Computed values

With r²SCAN+SOC, we obtain for n-type carriers in Sr2C3 (Fdd2) (remark: The undoped crystal's own electrons and holes change the coefficient by 10 μV/K or more up to 10¹⁸ per cm³ at 900 K, and the second set's often at heavier doping and lower temperature too. Those values hang on the gap, and on giving electrons and holes the same relaxation time. r2SCAN usually makes a gap too narrow. HSE06 gives these bands a gap of 1.70 eV) a highest power factor over relaxation time (300 K) of 17 ×10¹⁰ W/(m K² s), a highest power factor over relaxation time (600 K) of 33 ×10¹⁰ W/(m K² s) and a highest power factor over relaxation time (900 K) of 48 ×10¹⁰ W/(m K² s).
With HSE06+SOC, we obtain for mobile holes (h⁺) in maleevite (BaSi2B2O8) (remark: The holes are so heavy that they may hop rather than move in bands, which the calculation assumes) a highest power factor over relaxation time (300 K) of 6.2 ×10¹⁰ W/(m K² s), a highest power factor over relaxation time (600 K) of 6.2 ×10¹⁰ W/(m K² s) and a highest power factor over relaxation time (900 K) of 6.0 ×10¹⁰ W/(m K² s).
With r²SCAN+SOC, we obtain for n-type carriers in MgBaF4 (Cmc21) a highest power factor over relaxation time (300 K) of 3.1 ×10¹⁰ W/(m K² s), a highest power factor over relaxation time (600 K) of 8.4 ×10¹⁰ W/(m K² s) and a highest power factor over relaxation time (900 K) of 15 ×10¹⁰ W/(m K² s).
With HSE06+SOC, we obtain for n-type carriers in SrZnSe2O8 (R-3) a highest power factor over relaxation time (300 K) of 2.8 ×10¹⁰ W/(m K² s), a highest power factor over relaxation time (600 K) of 7.6 ×10¹⁰ W/(m K² s) and a highest power factor over relaxation time (900 K) of 14 ×10¹⁰ W/(m K² s).
With HSE06+SOC, we obtain for n-type carriers in ordered Mg0.5Hg0.25Cd0.25S (I-42m) a highest power factor over relaxation time (300 K) of 1.9 ×10¹⁰ W/(m K² s), a highest power factor over relaxation time (600 K) of 5.2 ×10¹⁰ W/(m K² s) and a highest power factor over relaxation time (900 K) of 9.3 ×10¹⁰ W/(m K² s).
Calculations on n-type carriers in PtLi8O6 (R-3) with HSE06+SOC yield a highest power factor over relaxation time (300 K) of 18 ×10¹⁰ W/(m K² s), a highest power factor over relaxation time (600 K) of 28 ×10¹⁰ W/(m K² s) and a highest power factor over relaxation time (900 K) of 28 ×10¹⁰ W/(m K² s).
Calculations on electrons in Sr3Al3N5 (P-1) with r²SCAN+SOC yield a highest power factor over relaxation time (300 K) of 2.4 ×10¹⁰ W/(m K² s), a highest power factor over relaxation time (600 K) of 6.4 ×10¹⁰ W/(m K² s) and a highest power factor over relaxation time (900 K) of 11 ×10¹⁰ W/(m K² s).
With HSE06+SOC, we obtain for n-type carriers in Sc2Ba3O5Se (P4/mmm) a highest power factor over relaxation time (300 K) of 4.2 ×10¹⁰ W/(m K² s), a highest power factor over relaxation time (600 K) of 14 ×10¹⁰ W/(m K² s) and a highest power factor over relaxation time (900 K) of 26 ×10¹⁰ W/(m K² s).